First-principles data

Q: What does TASK give for interstitial O near the Al2O3–In0.5Ga0.5As(001) interface (As-terminated In0.5Ga0.5As) (0.4 Å into the In0.5Ga0.5As from interface 1, the upper As-terminated (001) face of In0.5Ga0.5As against Al2O3, bonded to 3 Al at charge 0, bonded to 3 Al at charge -2) (remark: one site in one model; the defect moves or rebonds away from this site; its depth differs with its charge; the same calculation in HSE06 missed its lab check)?
A: The (-1/-2) charge transition level above the VBM of In0.5Ga0.5As is 0.46 eV.